Computed values

Compound & Symmetry & Case & Method & Remark & Result \\
\hline
cubic CsKSiF6 & F-43m & (110) surface plane, 12.1 Å slab & LDA & - & ionization potential 7.99 eV \\
hexagonal Re3Ni & P6_3/mmc & (0001) surface plane, 4.4 Å slab & optB88-vdW & - & work function 5.08 eV \\
ScAlO3 & R3c & - & PBE & doubtful & electron effective mass 2.86 m_e \\
rhombohedral ordered Ta0.5Nb0.5C & R-3m & - & r2SCAN & - & lattice constant a 3.164 Å; lattice constant c 15.51 Å \\
Cu2Sb-type MnAlGe & P4/nmm & (001) surface, 5.8 Å film & PBE & - & magnetic moment 0.77 μB/atom \\
hexagonal ordered In0.5Ga0.5Se & P6_3mc & two-dimensional crystal, 1L & r2SCAN+D4 & - & formation energy -0.60 eV/atom \\
InGa2PAs2 & P3m1 & (11-20) surface, 8.1 Å film & PBE+D3(BJ) & - & ionization potential 5.04 eV \\
trigonal GaAl2As3 & P3m1 & neutral Ga monovacancy (VGa), +1% equibiaxial strain in (0001) ∥ cubic {111}, supercell size: 54 atoms & PBEsol & doubtful & net spin moment of the cell 0.500 μB; largest spin moment on one atom 0.050 μB \\
PdPtTe2 & R3m & (11-20) surface, 8.0 Å film & PBEsol & - & surface energy 0.80 J/m2 \\
HfGeO4 & Cmmm & (100) surface, 13.2 Å film & BLYP & - & ionization potential 7.72 eV \\
MnCo2Ni & Pmm2 & - & r2SCAN+rVV10 & doubtful: it includes the strain energy of another functional's geometry & formation energy -0.04 eV/atom \\
BaZnOS & Cmcm & Sr substituting for Ba, 1 in 8 & PBEsol & - & substitution energy 0.15 eV \\
rhombohedral CaNiPI & R3m & two-dimensional crystal, 1L & LDA & doubtful & work function 5.61 eV \\
triclinic Si6Ge5C & P1 & - & PBEsol & - & density 3.931 g/cm³; mean distance to the nearest neighbour 2.190 Å; lattice constant a 6.536 Å; lattice constant b 6.537 Å; lattice constant c 6.551 Å; mean distance from Ge to its 4 nearest neighbours 2.393 Å \\
monoclinic Pt2Pd2GeSi3 & Pm & Au-for-Pt substitution (AuPt) (next to 3 Ge, 4 Pd and 3 Si), doped with 25% gold & AM05 & - & density of states within about 0.4 eV of the Fermi level 0.308 states/eV per atom \\
monoclinic Sn3S2 & P2_1/m & - & rev-vdW-DF2 & doubtful: the k-mesh, or the interpolation on it, may be too coarse & density of states within about 0.2 eV of the Fermi level 0.192 states/eV per atom \\
orthorhombic ordered InAs0.6Sb0.4 & Imm2 & - & MACE-MPA-0 (machine-learned potential) & - & formation energy -0.18 eV/atom \\
hexagonal NbSe2 & P6_3/mmc & neutral native Nb interstitial (Nb_i), 36-atom simulation cell & PBE+D3(BJ) & - & density of states within about 0.4 eV of the Fermi level 0.567 states/eV per atom \\
tetragonal TaGa2Al & I-4m2 & (100) surface plane, 7.6 Å slab & PBEsol & - & density of states within about 0.2 eV of the Fermi level 0.494 states/eV per atom \\
rhombohedral GaAlO3 & R32 & Ce-for-Al substitution (CeAl), sublattice concentration 1/8 & PBE & - & net spin moment of the cell 0.927 μB; largest spin moment on one atom 0.869 μB \\
rhombohedral GeSb2Se4 & R3m & - & rev-vdW-DF2 & - & lattice constant a 4.022 Å; lattice constant c 38.97 Å \\
SnS & Pnma & (010) surface, 4.0 Å film & LDA & - & surface energy 0.50 J/m2 \\
CaAgP & P-62m & neutral Ca interstitial, 27-atom cell, from the pure elements & PBEsol & doubtful: it includes the strain energy of another functional's geometry & formation energy 3.90 eV \\
NbWSe4 & P-6m2 & Sb substituting for W, 1 in 4 & r2SCAN+D3(BJ) & - & density of states within about 0.4 eV of the Fermi level 0.465 states/eV per atom \\